Computed values

an interstitial H defect in the near-interface region of an Al₂O₃/4H-SiC(0001) stack (0.2 Å into the amorphous Al2O3 from interface 2, the C face, (000-1), of 4H-SiC against Al2O3, bonded to 1 C at charge +1, bonded to 1 C at charge -1, Fermi level at the VBM of 4H-SiC, against H2 molecules) was studied in r²SCAN (remark: one site in one model; includes a wider rearrangement of the stack; not converged with the cell's size; not checked against measurements), where its formation energy (q = +1) equals -1.10 eV and its formation energy (q = -1) equals -0.99 eV.

Within optB88-vdW//rev-vdW-DF2, (110)-oriented RuAl with Al(CH₃CH(CH₂)CH₃)2Cp adsorbed on its Al/Ru-terminated surface (remark: the same calculation in rev-vdW-DF2 missed its lab check; an adsorbate's ring lies on the surface, and has nearly left its metal) is found to have an E_form vs. Al(CH₃CH(CH₂)CH₃)2Cp(g) of -3.24 eV and an E_f [reference phases: Al(s), CH₄(g), H₂(g)] of 7.42 eV.

Within optB88-vdW//rev-vdW-DF2, COOH* on F-precovered Rh(111), 9.9 F nm⁻² (lateral cell area: 1.01 nm²) (remark: the same calculation in rev-vdW-DF2 missed its lab check on clean surfaces) is found to have a formation energy taking H₂O(g), CH₄(g) and H₂(g) as reference states of 1.05 eV and a change in adsorbate binding energy from the clean surface (positive = weakened, negative = strengthened) of -0.03 eV.

O interstitial near the amorphous HfO₂/amorphous InGaZn₄O₇ interface (within amorphous InGaZn₄O₇, 0.5 Å off interface 1, attached to 2 O in charge state q = +2, to 2 Hf and 1 Zn in charge state q = -2, electron chemical potential at the VBM of a-InGaZn₄O₇, O₂ molecules as reference) was studied in r²SCAN (remark: one site in one model; its depth differs with its charge; not checked against measurements), where its formation energy (q = +2) equals 0.12 eV and its formation energy (q = +1) equals 0.64 eV.

NH₂NH adsorbed on the (0001) surface of ruthenium precovered with 1.3 dmpd per nm² (1.59 nm² cell, dmpd: 2,4-dimethylpentadienyl) was studied in r²SCAN+rVV10//rev-vdW-DF2 (remark: the same calculation in rev-vdW-DF2 missed its lab check on clean surfaces), where its reaction energy of formation from gaseous NH₃ and gaseous H₂ equals 0.35 eV.

Within rev-vdW-DF2, Cp adsorbed on Al/Cu-terminated η2-CuAl(001) (axes b < c < a) (remark: this method missed its lab check) is found to have a reaction energy of formation from gaseous CH₄ and gaseous H₂ of 4.78 eV.

OH* on Br-precovered Mo(321), 6.3 Br nm⁻² (lateral cell area: 1.11 nm²) was studied in rev-vdW-DF2 (remark: this method missed its lab check on clean surfaces), where its reaction energy of formation from gaseous H₂O and gaseous H₂ equals -1.33 eV and its change in adsorbate binding energy from the clean surface (positive = weakened, negative = strengthened) equals 0.48 eV.

In_Hf point defect close to the interface of amorphous HfO₂ on amorphous InGaZnO₄ (site 2.1 Å deep on the a-HfO₂ side of interface 1, coordinated by 7 O, EF = E_VBM(a-InGaZnO₄), μ_In from tetragonal In and μ_Hf from hcp Hf) was studied in HISS (remark: one site in one model; a hybrid's energy for a metal is a doubtful reference; not checked against measurements), where its formation energy (q = +1) equals 5.56 eV, its formation energy (q = 0) equals 8.11 eV and its formation energy (q = -1) equals 9.85 eV.

Within HISS, interstitial O near the interface of amorphous HfO2 on amorphous Al2O3 (0.1 Å into the amorphous Al2O3 from interface 2, bonded to 1 Al + 2 Hf + 1 O at charge 0, bonded to 1 Al + 2 Hf at charge -2, Fermi level at the VBM of amorphous HfO2, against O2 molecules) (remark: one site in one model; not converged with the cell's size; not checked against measurements) is found to have a formation energy (q = 0) of 0.87 eV and a formation energy (q = -1) of 3.41 eV.

interstitial H near the interface of HfO2 on Ge(001) (0.2 Å into the amorphous HfO2 from interface 1, the upper (001) face of Ge against HfO2, bonded to 1 O at charge +1, bonded to 1 O at charge -1, Fermi level at the VBM of Ge, against H2 molecules) was studied in r²SCAN (remark: one site in one model; includes a wider rearrangement of the stack; not converged with the cell's size; not checked against measurements), where its formation energy (q = +1) equals -0.96 eV.

Within r²SCAN+rVV10//rev-vdW-DF2, SiH3SiHSiH3 adsorbed on Ni/Si-terminated NiSi(111) precovered with 1.3 iPr-amd per nm² (1.54 nm² cell, iPr-amd: N,N'-diisopropylacetamidinate) (remark: the same calculation in rev-vdW-DF2 missed its lab check on clean surfaces; an adsorbed state may be short-lived) is found to have a reaction energy of formation from gaseous SiH₄ and gaseous H₂ of -1.08 eV.

Within HISS, interstitial H near the interfaces of the HfO₂/SiO₂/Si(110) structure (6.5 Å into the Si from interface 1, the upper (110) face of Si against SiO2, bonded to 2 Si at charge +1, bonded to 1 Si at charge -1, Fermi level at the VBM of Si, against H2 molecules) (remark: one site in one model; not checked against measurements) is found to have a formation energy (q = +1) of 0.68 eV, a formation energy (q = 0) of 1.93 eV and a formation energy (q = -1) of 2.81 eV.

SiH₂Cl adsorbed on the C₆H₆-precovered, Si-terminated C54-TiSi₂(111) surface (1.7 C₆H₆/nm²) (lateral cell area: 1.82 nm²) was studied in optB88-vdW//rev-vdW-DF2 (remark: the same calculation in rev-vdW-DF2 missed its lab check on clean surfaces), where its formation energy taking SiH₄(g), HCl(g) and H₂(g) as reference states equals -1.58 eV.

Within r²SCAN, interstitial O in a non-crystalline In-Ga-Zn mixed oxide (In:Ga:Zn = 10:1:1 by moles of metal) (averaged across sites, EF at the CBM, relative to half the O₂ energy) (remark: a learned potential made the glass; not checked against measurements, and a related check on crystals missed) is found to have a defect formation energy, q = -2 of -0.22 eV.

Within HSE, P vacancy near the pseudomorphic In₀.₅Ga₀.₅P/GaAs(001) interface (0.7 Å into the In0.5Ga0.5P from interface 1, at a site bonded to 3 Ga + 1 In, Fermi level at the VBM of GaAs, against black P) (remark: one site in one model; not checked against measurements) is found to have a formation energy (q = +3) of 3.09 eV, a formation energy (q = +2) of 2.98 eV, a formation energy (q = +1) of 2.50 eV and a formation energy (q = 0) of 3.15 eV.

C-on-Si substitution near the SiO₂/4H-SiC interface in polar-face model 3 (5.8 Å into the 4H-SiC from interface 1, the Si face, (0001), of 4H-SiC against SiO2, at a site bonded to 4 C, Fermi level at the VBM of 4H-SiC, against graphite and Si) was studied in HSE (remark: one site in one model; not checked against measurements), where its formation energy (q = 0) equals 3.60 eV.

H_i near the Al₂SiO₅/GaN(0001) interface (1.8 Å into the GaN from interface 1, the Ga face, (0001), of GaN against Al2SiO5, bonded to 1 N at charge +1, bonded to 1 Ga at charge -1, Fermi level at the VBM of GaN, against H2 molecules) was studied in r²SCAN (remark: one site in one model; not checked against measurements), where its formation energy (q = +1) equals -0.63 eV.

IrCl adsorbate on the Si-terminated (011) surface of IrSi (axis setting b < a < c) precovered with 2.5 Cl atoms per nm² (lateral cell area: 1.57 nm²) was studied in optB88-vdW//rev-vdW-DF2 (remark: the same calculation in rev-vdW-DF2 missed its lab check on clean surfaces), where its E_f [reference phases: Ir(s), HCl(g), H₂(g)] equals -0.39 eV and its change in adsorbate binding energy from the clean surface (positive = weakened, negative = strengthened) equals -0.05 eV.

O vacancy near the amorphous Y₂O₃/amorphous SiO₂ interface (d = 4.3 Å into a-Y₂O₃ from interface 1, 3 Y nearest neighbors, EF − EV(a-Y₂O₃) = 0, O₂-molecule chemical potential) was studied in HSE (remark: one site in one model; not checked against measurements), where its formation energy (q = +1) equals 2.06 eV and its formation energy (q = 0) equals 6.33 eV.

CH₃C(CH)CH₃(ads) on the mixed Mo–Si termination of tetragonal MoSi₂(110) was studied in RPBE//rev-vdW-DF2 (remark: the same calculation in rev-vdW-DF2 missed its lab check), where its reaction energy of formation from gaseous CH₄ and gaseous H₂ equals 4.16 eV.

an atom of hydrogen bound to the silicon-terminated (111) face of NiSi₂ already covered with 9.5 chlorine atoms per square nanometer (lateral cell area: 1.15 nm²) was studied in rev-vdW-DF2 (remark: this method missed its lab check on clean surfaces; the surface itself rearranges), where its energy of formation from H₂(g) equals -0.09 eV and its change in adsorbate binding energy from the clean surface (positive = weakened, negative = strengthened) equals 0.20 eV.

HfCp(NH)Cl3 adsorbed on Hf/N-terminated HfN(100) was studied in optB88-vdW//rev-vdW-DF2 (remark: the same calculation in rev-vdW-DF2 missed its lab check), where its formation energy with Hf(s), CH₄(g), HCl(g), NH₃(g) and H₂(g) as reference species equals -5.23 eV.

N interstitial defect near the interface between SiO₂ and the underlying Si₃N₄ (d = 1.2 Å from interface 1 into a-SiO₂, bonding: 1 N (q = +3), 3 Si (q = -3), EF = VBM of a-Si₃N₄, reference: molecular N₂) was studied in HSE (remark: one site in one model; the defect moves or rebonds away from this site; its depth differs with its charge; not checked against measurements), where its formation energy (q = +1) equals 2.18 eV and its formation energy (q = -1) equals 4.32 eV.

the OOH adsorbate on the Ir(111) slab with a pre-existing adlayer of 1.9 Cp rings/nm² (lateral cell area: 1.61 nm²) was studied in optB88-vdW//rev-vdW-DF2 (remark: the same calculation in rev-vdW-DF2 missed its lab check on clean surfaces; an adsorbed state may be short-lived; the layer has a lower arrangement that the search missed), where its reaction energy of formation from gaseous H₂O and gaseous H₂ equals 2.83 eV.

Within r²SCAN, H_i near the HfO₂/GaN(0001) interface (GaN(0001̄) N-face/amorphous HfO₂, interface 2, 4.6 Å into the HfO₂, bonds to 1 O (q = +1), to 3 Hf (q = -1), EF at EV of GaN, chemical potential from H₂ molecules) (remark: one site in one model; the H stays a proton, with its electrons on the stack's own atoms; not checked against measurements) is found to have a formation energy (q = 0) of 1.47 eV.

an interstitial O atom near the interface of a HfO₂ layer on Si(001) (0.6 Å into the Si from interface 2, the lower (001) face of Si against HfO2, bonded to 2 Si at charge 0, bonded to 1 Hf + 1 Si at charge -2, Fermi level at the VBM of Si, against O2 molecules) was studied in r²SCAN (remark: one site in one model; its rebonding leaves an atom further out short of a bond; its depth differs with its charge; not checked against measurements), where its formation energy (q = -2) equals -1.76 eV.

Within r²SCAN, one added water molecule (whole or as two hydroxyls) in amorphous In-Ga oxide (In:Ga = 3:1) (at a site beside a void where it rests at charge 0 as two hydroxyls, with O bonded to In at 2.06 Å, In at 2.16 Å, and O bonded to In at 2.17 Å, In at 2.21 Å, Fermi level at the conduction band minimum, against water vapour) (remark: a learned potential made the glass; not checked against measurements, and a related check on crystals missed; without dispersion; one site in one model; includes a lasting rearrangement of the glass) is found to have a defect formation energy, q = 0 of -1.14 eV.

Within HSE, V_O near the Al₂O₃/InP(001) interface (In-terminated InP) (5.8 Å into the amorphous Al2O3 from interface 1, the upper cation-terminated (001) face of InP against Al2O3, at a site bonded to 3 Al, Fermi level at the VBM of InP, against O2 molecules) (remark: one site in one model; a nearby site is lower; a lower state of another sort isn't counted; not converged with the cell's size; a lower structure may be missing; not checked against measurements) is found to have a formation energy (q = +2) of 2.11 eV.

an O vacancy near the interface of ZrO₂/SiO₂ on the (001) surface of Si (3.7 Å into the amorphous ZrO2 from interface 3, the second interface of SiO2 with ZrO2, at a site bonded to 3 Zr, Fermi level at the VBM of Si, against O2 molecules) was studied in HISS (remark: one site in one model; a lower structure may be missing; not checked against measurements), where its formation energy (q = +2) equals 5.05 eV.

AlCpI adsorbed on Al-terminated NiAl(100) was studied in r²SCAN+rVV10//rev-vdW-DF2 (remark: the same calculation in rev-vdW-DF2 missed its lab check; an adsorbate's ring lies on the surface, and has nearly left its metal; some starts fell apart, so it may be short-lived), where its E_f (vs. Al(s), CH₄(g), HI(g), H₂(g)) equals 2.83 eV.

Within HSE, Al_Zr point defect close to the interface of amorphous ZrO₂ on amorphous Al₂O₃ (1.3 Å into the amorphous ZrO2 from interface 1, at a site bonded to 7 O, Fermi level at the VBM of amorphous ZrO2, against fcc Al and hcp Zr) (remark: one site in one model; not converged with the cell's size; a hybrid's energy for a metal is a doubtful reference; not checked against measurements) is found to have a formation energy (q = +2) of 0.90 eV, a formation energy (q = +1) of 1.99 eV and a formation energy (q = 0) of 4.45 eV.

Mg_Al point defect close to the interface of amorphous Al₂O₃ on amorphous InGa₃Zn₂O₈ (0.0 Å into the amorphous InGa3Zn2O8 from interface 1, at a site bonded to 5 O, Fermi level at the VBM of amorphous InGa3Zn2O8, against hcp Mg and fcc Al) was studied in r²SCAN (remark: one site in one model; not checked against measurements), where its formation energy (q = +1) equals 3.93 eV and its formation energy (q = -1) equals 3.85 eV.